First-principles data

r2SCAN+rVV10 gives the reaction S (adatom) + Ge (top layer) → S (top layer) + Ge (adatom) (incorporation of an adatom) on clean germanium (001) surface with a 2×1 reconstruction (periodic surface cell, 2.56 nm²) a bond length averaged over the S adatom's bonds to the host lattice of 2.27 Å and a mean S-host bond distance (S in the surface layer) of 2.44 Å.
transition-state theory on rev-vdW-DF2//r2SCAN+rVV10 predicts that the reaction O-WCl4* + H2O → O-WCl3(OH)* + HCl (co-reactant's ligand exchange; following O-H* + WCl5 → O-WCl4* + HCl; the grafted W is bonded to one O and one OH of the surface) on α-cristobalite SiO2(101) with 4.9 single Si-OH groups per nm² (periodic surface cell, 1.63 nm²) (remark: r2SCAN+rVV10 missed its lab check on barriers; the products lie above the transition state; the saddle may be that of another motion) has a decadic logarithm of the rate per available site in 1/s, from the gas phase over the barrier, at 1 Torr and 300 °C of 4.4, a decadic logarithm of the rate per available site in 1/s, from the gas phase over the barrier, at 1 Torr and 400 °C of 4.1, a base-10 logarithm of the rate constant (s⁻¹) at 100 °C, with the adsorbed state as the initial state of 0.5, a base-10 logarithm of the rate constant (s⁻¹) at 200 °C, with the adsorbed state as the initial state of 3.2, a base-10 logarithm of the rate constant (s⁻¹) at 300 °C, with the adsorbed state as the initial state of 5.0 and a base-10 logarithm of the rate constant (s⁻¹) at 400 °C, with the adsorbed state as the initial state of 6.2.
rev-vdW-DF2//r2SCAN+rVV10 gives methoxo(methyl)bis(methylcyclopentadienyl)hafnium adsorbed on a full inhibitor layer of butanal (bound by butanal → C4H7O* + ½ H2; 3.8 per nm²), less one molecule per cell, on clean (0001) surface of ruthenium (simulation cell cross-section 1.57 nm²) (remark: not checked against measurements) an E_ads of the molecule (negative = bound) of -0.92 eV.
r2SCAN-D4/SMD//B3LYP-D4 with no outer waters predicts that the aqueous conversion of [Ta(C6H6O7)(OH)3(H2O)] (distorted octahedral, singlet, ligand bound by 1 alcohol O and 1 carboxyl O, protonated at carboxyl O ×2) to [Ta(C6H5O7)(OH)2(H2O)] (octahedral, singlet, ligand bound by 1 alcohol O and 2 carboxyl O, protonated at carboxyl O) (balanced by liquid water; ligand, in any protonation state: citrate) (remark: not checked against measurements) has a standard Gibbs free energy change at 25 °C of 20.1 kJ mol⁻¹.
GGA-PBEsol predicts that an isolated [110] wire in vacuum, 0.74 nm in diameter, of Pt in Fm-3m, no. 225 (8-atom repeat unit) has a bond deficit of the ideal cut normalised to the bulk bond count (r_cut = 3.32 Å) of 33 % and a proportion of under-coordinated atoms in the unrelaxed, as-cut geometry of 88 %.
r2SCAN+rVV10//rev-vdW-DF2 predicts that the reaction TiBr4* + Si* → TiBr3* + SiBr* on Si/Ti-terminated C54-TiSi2(131) (axes a < b < c) (remark: this method puts whole depositions too far uphill) has a surface reaction energy ΔE, each adsorbate in its own cell of 0.68 eV.
LAK on r2SCAN geometries gives an O atom (bonded to 1 In and 2 Ga at 1.87 to 2.07 Å) in underdense amorphous InGaZnO4 of density 5.24 g/cm³ (quenched sample no. 6, free of defects) (remark: such values missed their lab check; a learned potential made the glass) an oxygen-17 quadrupolar coupling C_Q of 4.45 MHz.
HSE06 on r2SCAN geometries gives an O atom (bonded to 3 In and 1 Ga; 3.36 Å from the defect) at interstitial H (charge +1; as a hydroxyl; nearest metals Zn at 2.4 Å, Zn at 2.4 Å, In at 2.5 Å, Zn at 2.8 Å and In at 2.9 Å) in non-crystalline In–Ga–Zn oxide with [In]:[Ga]:[Zn] = 5:1:6 (remark: such values missed their lab check; a learned potential made the glass) an oxygen-17 quadrupolar coupling C_Q of 2.23 MHz.